Computed values

monoclinic LiAl(SO₄)₂ (lithium aluminium sulfate) [C2/m] | r²SCAN | ν of the most intense IR absorption 1045 cm^-1 | maximum IR mode intensity 1814 km/mol per formula unit | volume-normalized sum of all IR mode intensities 64.90 km/mol per Å³ | ratio of strongest-line to total infrared intensity (I_max/I_tot) 22 % | maximum zone-center phonon frequency without the nonanalytic correction 1327 cm^-1
orthorhombic barium tantalum niobium oxide (BaTaNbO₆) [Pmc2₁] | r²SCAN | ν of the most intense IR absorption 161 cm^-1 | maximum IR mode intensity 3708 km/mol per formula unit | volume-normalized sum of all IR mode intensities 117.73 km/mol per Å³ | ratio of strongest-line to total infrared intensity (I_max/I_tot) 25 % | maximum zone-center phonon frequency without the nonanalytic correction 838 cm^-1
CsLi2BAs2 [I4/mmm] | r2SCAN+rVV10 | ν of the most intense IR absorption 998 cm^-1 | maximum IR mode intensity 2564 km/mol per formula unit | volume-normalized sum of all IR mode intensities 28.90 km/mol per Å³ | ratio of strongest-line to total infrared intensity (I_max/I_tot) 62 % | maximum zone-center phonon frequency without the nonanalytic correction 998 cm^-1
rhombohedral Rb₂Sr(TeO₃)₂ [R3̄] | PBEsol | ν of the most intense IR absorption 672 cm^-1 | maximum IR mode intensity 2619 km/mol per formula unit | volume-normalized sum of all IR mode intensities 19.29 km/mol per Å³ | ratio of strongest-line to total infrared intensity (I_max/I_tot) 61 % | maximum zone-center phonon frequency without the nonanalytic correction 727 cm^-1
tetragonal Li₃Sr₃H₇I₂ [P4mm] | PBEsol | ν of the most intense IR absorption 775 cm^-1 | maximum IR mode intensity 4551 km/mol per formula unit | volume-normalized sum of all IR mode intensities 70.36 km/mol per Å³ | ratio of strongest-line to total infrared intensity (I_max/I_tot) 24 % | maximum zone-center phonon frequency without the nonanalytic correction 1120 cm^-1
rhombohedral lithium cobalt rhodium oxide (Li₂CoRhO₄) [R3̄m] | PBEsol | ν of the most intense IR absorption 487 cm^-1 | maximum IR mode intensity 1437 km/mol per formula unit | volume-normalized sum of all IR mode intensities 71.46 km/mol per Å³ | ratio of strongest-line to total infrared intensity (I_max/I_tot) 29 % | maximum zone-center phonon frequency without the nonanalytic correction 573 cm^-1
cubic potassium lead sulfide (K₂Pb₂S₃) [I2₁3] | PBEsol | ν of the most intense IR absorption 212 cm^-1 | maximum IR mode intensity 1312 km/mol per formula unit | volume-normalized sum of all IR mode intensities 12.18 km/mol per Å³ | ratio of strongest-line to total infrared intensity (I_max/I_tot) 51 % | maximum zone-center phonon frequency without the nonanalytic correction 281 cm^-1
BeS [P63mc] | r²SCAN | ν of the most intense IR absorption 565 cm^-1 | maximum IR mode intensity 739 km/mol per formula unit | volume-normalized sum of all IR mode intensities 39.46 km/mol per Å³ | ratio of strongest-line to total infrared intensity (I_max/I_tot) 65 % | maximum zone-center phonon frequency without the nonanalytic correction 650 cm^-1
tetragonal KZn(SO₄)Cl [P4/n] | PBEsol | ν of the most intense IR absorption 1069 cm^-1 | maximum IR mode intensity 2242 km/mol per formula unit | volume-normalized sum of all IR mode intensities 29.69 km/mol per Å³ | ratio of strongest-line to total infrared intensity (I_max/I_tot) 56 % | maximum zone-center phonon frequency without the nonanalytic correction 1153 cm^-1
trigonal Ti₂PoO₆ [P3̄1m] | r²SCAN (remark: with a line 87% as strong at 244 cm⁻¹) | ν of the most intense IR absorption 85 cm^-1
tetragonal radium gallium rhenium nitride (RaGaReN₄) [I4̄] | PBEsol | ν of the most intense IR absorption 859 cm^-1 | maximum IR mode intensity 5772 km/mol per formula unit | volume-normalized sum of all IR mode intensities 76.22 km/mol per Å³ | ratio of strongest-line to total infrared intensity (I_max/I_tot) 59 % | maximum zone-center phonon frequency without the nonanalytic correction 1057 cm^-1
Ac2Zr3O9 [Pmma] | r²SCAN | ν of the most intense IR absorption 240 cm^-1 | maximum IR mode intensity 3345 km/mol per formula unit | volume-normalized sum of all IR mode intensities 90.29 km/mol per Å³ | ratio of strongest-line to total infrared intensity (I_max/I_tot) 18 % | maximum zone-center phonon frequency without the nonanalytic correction 803 cm^-1